First-principles data

interstitial O near the interface of amorphous HfO2 on amorphous InGaZn4O7, 0.1 Å into the amorphous HfO2 from interface 2, bonded to 1 O at charge +2, bonded to 2 Hf + 1 In at charge -2
functional: r²SCAN
remark: one site in one model; the glass itself may hold the carrier; the defect moves or rebonds away from this site; not converged with the cell's size; the same calculation in HSE06 missed its lab check
thermodynamic transition level ε(0/-2) relative to the valence band maximum of amorphous InGaZn4O7: 0.74 eV